First-principles data

## amorphous indium-gallium oxide (1:5 In:Ga), O atom (bonded to 3 Ga; 3.97 Å from the defect) at an O vacancy (charge +2; the missing O was bonded to 3 Ga; nearest metals Ga at 2.0 Å, Ga at 2.2 Å, Ga at 2.3 Å, Ga at 3.2 Å and Ga at 3.9 Å)
HSE06 on r2SCAN geometries results
remark: such values missed their lab check; a learned potential made the glass
¹⁷O quadrupole coupling C_Q (eQV_zz/h): 5.16 MHz

## amorphous Si3N4 with surface densities of 4.3 NH2 and 4.3 NH per nm², reaction C4H11N* → C4H8 + H2N* + H* at a full inhibitor layer of butylamine (bound by BuNH2 → C4H11N*; 1.7 per nm²), 1.16 nm² surface unit cell
ωB97M-V//r2SCAN+rVV10 results
remark: r2SCAN+rVV10 missed its lab check on layers' densities and losses; its edge-sharing tetrahedra may be unusually reactive; one patch of a glass that a learned potential made; other bonds change too; the slab has a lower form
highest energy barrier from a minimum lying on the path itself: 1.70 eV
product desorption energy: 0.53 eV

## clean (111) surface of copper, reaction HfCp(NMe2)3 → C11H22HfN3* + H* (by C-H scission; HfCp(NMe2)3 = (cyclopentadienyl)tris(dimethylamido)hafnium) at a full inhibitor layer of pyrrole (bound by pyrrole → C4H4N* + ½ H2; 4.0 per nm²), 1.48 nm² surface unit cell
optB88-vdW//r2SCAN+rVV10 results
remark: not checked against measurements; a product has no bond to the surface, and might desorb; the inhibitors move aside, over an unknown barrier
adsorbed-product state energy with respect to the isolated reactants: -0.73 eV

## adsorbate-free GaP(110), reaction Zn (adatom) + Ga (top layer) → Zn (top layer) + Ga (adatom) (an adatom's exchange into the top layer), surface cell area 1.25 nm²
ωB97M-V//r2SCAN+rVV10 results
remark: not checked against measurements
activation barrier: 1.34 eV
Eb,rev from an intermediate state: 1.35 eV

## NHNH on N-terminated ε-TaN(10-11)
detailed balance with unit sticking on optB88-vdW//rev-vdW-DF2 results
remark: the same calculation in rev-vdW-DF2 missed its lab check on binding energies
log10(k_des/s⁻¹) at 200 °C: -30.0
log10(k_des/s⁻¹) at 300 °C: -21.7
log10(k_des/s⁻¹) at 400 °C: -16.0

## dipolar dissociation (DD) channel e⁻ + HCN → [CN]⁻ + H⁺ + e⁻ (gas phase), parent molecule: hydrogen cyanide
PBE0-D3(BJ)//ωB97X-D3(BJ) results
remark: not checked against measurements
thermodynamic threshold (T = 0 K): 15.17 eV

## W in Im-3m, Sc on W's site at the 1/2⟨111⟩ edge dislocation, Burgers vector 1/2⟨111⟩, line along ⟨112⟩, glide plane (110), one defect per 7.7 Å of line
r2SCAN on PBEsol geometries results
remark: this method missed its lab check
segregation energy to the dislocation, sign chosen so that positive means attraction: 1.24 eV

## gallium arsenide GaAs, N_As-V_Ga, charge -2, spin 1/2, about C1 symmetry, nucleus: Ga with 4 As at 2.47 to 2.50 Å, 5.77 Å from the atom with the most spin
PBEsol on HSE06 geometries results
spin-up minus spin-down electron count in the atom's Voronoi cell: 0.031 electrons